DFT results

With HSE06+D3, we obtain for Bi substituting for S in orthorhombic SiS2 (space group Ibam) (1 in 32) a calculated max. energy gap near EF of 1.671 eV, a calculated ε(lowest unoccupied) − ε(highest occupied) of 1.671 eV, a cell spin magnetic moment of 1 μ_B and a maximum spin magnetic moment on a single atom of 0.419 μ_B.